First-principles data

Compound  Space group  System  Functional  Remark  Result
β-Si3N4(0001) slab capped with 6.0 NH2/nm² and 6.0 NH/nm²  -  etch step (*N)2(*NH)Ti(NH2) + HCl(g) → (*N)2(*NH)TiCl + NH3(g) (HCl replacing NH2; Ti in place of the reacting Si atom), 1.50 nm² surface cell  rev-vdW-DF2//r2SCAN+rVV10  r2SCAN+rVV10 missed its lab check on barriers; a higher saddle may lie on the way; the saddle covers only a later part of the step; the saddle covers only part of the step  ΔE‡_rev (adsorbed products → TS) 0.13 eV
amorphous Ga-Zn oxide (Ga:Zn = 5:1)  -  Zn atom (bonded to 4 O and 1 H; to 5 O without the defect; 1.93 Å from the defect) at an O vacancy with one H 3.9 Å away (charge -1; as H on metal; the missing O was bonded to 2 Ga and 2 Zn; the metals nearest to the vacant site are Ga at 1.4 Å, Ga at 1.7 Å, Ga at 2.1 Å, Ga at 3.0 Å and Ga at 3.6 Å)  LAK on r2SCAN geometries  such values missed their lab check; a learned potential made the glass; metals trap two of the electrons  zinc-67 quadrupolar coupling C_Q -12.2 MHz
zincblende AsGa  F-43m  Pt-for-Ga substitution, charge -2, spin 1/2, about Cs symmetry, nucleus: Ga with 4 As at 2.42 to 2.47 Å, 3.89 Å from the atom with the most spin  HSE06 hybrid DFT  -  Voronoi atomic spin population ρ 0.019 electrons; integrated s spin density inside the atomic PAW sphere 0.007 electrons; net p-electron spin within the atom's projector augmented-wave sphere 0.008 electrons; d-projected spin magnetization within the atom's PAW sphere 0.002 electrons
amorphous ternary oxide containing gallium and zinc in a mole ratio of 1 to 5  -  O atom (bonded to 4 Zn at 1.95 to 2.01 Å), non-defective cell, melt-quench realization 3  r2SCAN meta-GGA  such values missed their lab check; a learned potential made the glass  NQCC C_Q for ¹⁷O -2.59 MHz; quadrupole asymmetry parameter η 0.27
HfO2(001) (monoclinic, aminated, 3.8 bridging NH2 + 3.8 bridging OH per nm²)  -  surface Hf atom (bonded to 5 O and N, and to Cl of the adsorbate; 1.3 Å below the adsorbate-free surface's top heavy atom) beside intact adsorbed Cl2, adsorbed at an areal density of 0.95/nm²  PBEsol ΔSCF on r2SCAN+rVV10 geometries  its lab check passed, but had no case like this; the surface is metastable, as it has a lower form; its calibration, in a metal, may not carry over; at best metastable, as a reacted form is lower; a bond of the surface opens; less sure for a transition metal in a compound  Hf 4f7/2 BE (vs. E_vac of the adsorbate-free surface, one-point calibration to experiment) 20.29 eV
loss of one H atom from adsorbed CH2CHCH to the surface, forming CHCHCH* and H*, on Al-terminated NiAl(100)  -  -  harmonic transition-state theory on RPBE//rev-vdW-DF2  -  log₁₀ of the forward rate constant k_f (s⁻¹) at 200 °C 5.4; log₁₀ of the forward rate constant k_f (s⁻¹) at 300 °C 6.9; log₁₀ of the forward rate constant k_f (s⁻¹) at 400 °C 7.9; log10 of the reverse reaction rate per site in s⁻¹ at unit coverages and 300 °C 0.2
a Mo vacancy near the interface of amorphous HfO2 on monolayer MoS2  -  3.1 Å into the monolayer MoS2 from interface 2, at a site bonded to 6 S, Fermi level at the VBM of monolayer MoS2, against bcc Mo  r2SCAN+rVV10  one site in one model; not converged with the cell's size; a broken-symmetry spin state; not checked against measurements  defect formation energy E_f for q = +4 5.57 eV; defect formation energy E_f for q = +3 5.67 eV; defect formation energy E_f for q = +2 6.00 eV
gas-phase dissociative ionization e⁻ + InH(NMe2)2 → InH(NMe2) + NMe2⁺ (rearranged) + 2 e⁻  -  -  r2SCAN-D4//ωB97X-D3(BJ)  not checked against measurements  E_th (thermochemical, 0 K) 8.17 eV